Computed values

| formula | space group | system | method | remark | result |
|---|---|---|---|---|---|
| ordered Ta0.5Nb0.5P | Pmm2 | -1.5% (010) biaxial strain, out-of-plane dimension fixed | MACE-MPA-0 (machine-learned potential) | - | energy relative to the unstrained cell 11.34 meV/atom; mean in-plane stress, positive in tension -8.280 GPa |
| BaSrTi2O6 | Fm-3m | +1.5% biaxial strain in the (001) plane, other dimensions held | PBEsol | - | energy relative to the unstrained cell 6.964 meV/atom; mean in-plane stress, positive in tension 6.031 GPa |
| MgZn2O3 | Cmc21 | +3% (001) biaxial strain, out-of-plane dimension fixed | rigid-ion Morse (force field) | - | energy relative to the unstrained cell 20.07 meV/atom; mean in-plane stress, positive in tension 8.427 GPa |
| L12 Ni3Fe | - | +2% isotropic strain within the (001) plane | SevenNet-l3i5 (machine-learned potential) | - | energy relative to the unstrained cell 5.774 meV/atom; mean in-plane stress, positive in tension 3.991 GPa |
| GaAlCO | P3m1 | +3.6% uniaxial strain along [0001] | MACE-MPA-0 (machine-learned potential) | doubtful: it relaxed to a cell whose proportions differ from the given one's by over 8% | energy relative to the unstrained cell 1.843 meV/atom; uniaxial stress, positive in tension 0.881 GPa |
| SnW2MoS8 | P3m1 | -1% uniaxial deformation along [11-20] | r2SCAN+D3(BJ) | - | energy relative to the unstrained cell 1.273 meV/atom; uniaxial stress, positive in tension -2.098 GPa |
| ordered InP0.5As0.5 | P-4m2 | +0.8% isotropic strain within the (110) plane | PBEsol | - | energy relative to the unstrained cell 0.682 meV/atom; mean in-plane stress, positive in tension 0.601 GPa |
| alpha-GaN | - | +1.2% isotropic strain within the (0001) plane | GFN1-xTB (tight binding) | - | energy relative to the unstrained cell 2.482 meV/atom; mean in-plane stress, positive in tension 2.484 GPa |
| GdInN2 | R-3m | +2% isotropic strain within the (0001) plane | PET-OMat-S (machine-learned potential) | - | energy relative to the unstrained cell 10.70 meV/atom; mean in-plane stress, positive in tension 5.906 GPa |
| ordered GeSe0.75Te0.25 | Pm | -1.2% isotropic strain within the (001) plane | rev-vdW-DF2 | - | energy relative to the unstrained cell 2.218 meV/atom; mean in-plane stress, positive in tension -1.148 GPa |
| zinc-blende ZnS | F-43m | +1% biaxial strain in the (111) plane | WC | - | energy relative to the unstrained cell 1.951 meV/atom; mean in-plane stress, positive in tension 1.587 GPa |
| La2YLuO6 | Pm | -0.8% isotropic strain within the (100) plane | PBE | - | energy relative to the unstrained cell 1.395 meV/atom; mean in-plane stress, positive in tension -1.855 GPa |